crystal, space group, theory, lowest zone-center optical phonon frequency (negative if imaginary) [cm^-1]
CoMoAs2 (cobalt molybdenum arsenide), P63/mmc, MACE-MPA-0 (machine-learned potential), 97.63